Calculated properties

MACE-MPA-0 (machine-learned potential) gives substitutional Ta on the Nb site in CNb2 [P-3m1, no. 164] (substituted fraction x = 1/18) a substitutional energy of -0.17 eV.

PBEsol gives HgMg2O6Zn3 [C2, no. 5] a crystal density of 5.925 g/cm^3, a mean nearest-neighbour (NN) spacing of 1.991 Å, an a-axis length of 10.38 Å, a length of lattice vector b of 4.677 Å, a c lattice constant of 6.581 Å and a β (conventional cell) of 108.2 °.

PBE gives a (001)-oriented B1 BiY surface (9.4-Å-thick slab) (remark: doubtful: it includes the strain energy of another functional's geometry) a surface energy γ of 0.46 J/m².

r2SCAN predicts that the (10-10) face of breithauptite (NiSb) (6.8-Å-thick slab) has a density of states within about 0.2 eV of the Fermi energy of 0.811 states/eV per atom.

r2SCAN gives substitutional Ga on the Ge site in Ge2N8SiSn3 [Imm2, no. 44] (substituted fraction x = 1/4) a substitutional energy of 0.53 eV.

HSE06@PBE gives Ge2S3Se3Sn [P31m, no. 157] a calculated Eg^dir of 1.260 eV.

rev-vdW-DF2 predicts that a (010)-oriented CN2Ta3 surface [Amm2, no. 38] (18.3-Å-thick slab) has a density of states within about 0.2 eV of the Fermi energy of 0.338 states/eV per atom.

PBE gives MoSe2Te6W3 [Pmm2, no. 25] (remark: doubtful: it includes the strain energy of another functional's geometry) a formation energy of -0.13 eV per atom.

PET-MAD-S 1.6 (machine-learned potential) gives K2BrCl [P4/mmm] a cell volume per atom of 33.7 Å³/atom.

PET-OMAD-S (machine-learned potential) predicts that the (11-20) surface of Au2CuSn3 [R-3c] (3.7 Å film) has a surface energy γ of 0.60 J/m².

MACE-MPA-0 (machine-learned potential) predicts that a neutral Si vacancy (site 2 of 4) in PbGeSi4 [P3m1] (24-atom cell, from the pure elements) has an E_f of -0.26 eV.

PBE+D3(BJ) gives S3SeW2 [Pm, no. 6] a formation energy of -0.85 eV per atom.